* Pt2Ni [I4/mmm], (001) surface, 16.5 Å film: PBEsol+DMFT max. long-lived d moment (PM state) 0.411 μB, largest instantaneous d-shell moment m_inst 1.085 μB, ratio of the quasiparticle effective mass to the band mass 1.458
* YGaAl2N4 [Pm], neutral N vacancy (next to 3 Al), 32-atom cell, from the pure elements: DFT (LDA) (remark: doubtful: it includes the strain energy of another functional's geometry) E_form 5.11 eV